DFT-PBEsol gives In₄Al₂NAs₅ (space group P3m1) an elastic modulus C44 of 23.10 GPa, a ν_H of 0.317, a longitudinal sound velocity v_l (polycrystalline) of 4.438 km/s, a polycrystalline transverse sound velocity of 2.299 km/s and a Θ_D (elastic) of 265.3 K. MACE-MPA-0 (machine-learned potential) predicts that Al₅P₂As₂Sb (space group C2) has a formation energy of -0.46 eV per atom. optB88-vdW gives the chromium iridium telluride CrIrTe (space group Cmcm) (at a pressure of 6 GPa) a density of states within about 0.2 eV of the Fermi energy of 0.412 states/eV per atom. SevenNet-l3i5 (machine-learned potential) gives the nickel germanide Ni₈Ge (space group I4/mmm) a formation energy of -0.12 eV per atom. DFT-r2SCAN gives Cs₃Ag₂Cl₃IBr (space group I4̄m2) a formation energy of -1.50 eV per atom. DFT-HSE06 gives the cesium rubidium cobalt oxide Cs₂RbCoO₆ (space group Fm3̄m) a max. atomic spin moment m_s of 1.642 μ_B. r²SCAN+D3(BJ) gives C₄H₁₀N₂O₄ (space group Pccn) an average electron effective mass of 2.99 m₀. PET-OMat-S (machine-learned potential) gives Zr₂RhCu₃Al₂ intermetallic (space group P3m1) a formation energy of -0.50 eV per atom. PET-OMat-S+D3(BJ) (machine-learned potential) gives Os₄Si₃Ge₃ (space group C222) a softest optical mode frequency at q = 0 (negative if unstable) of -26.33 1/cm. PET-OMat-S (machine-learned potential) gives Nb₄Co₃Ni intermetallic (space group Amm2) a cell volume per atom of 14.4 A^3/atom. DFT (LDA) gives the palladium silicide Pd₂Si (space group P6₃/mmc) (at a pressure of 5 GPa) a density of states within about 0.2 eV of the Fermi energy of 0.446 states/eV per atom. DFT-PBEsol gives the gold manganese sulfide AuMnS₂ (space group P2/c) a cell volume per atom of 16.3 A^3/atom.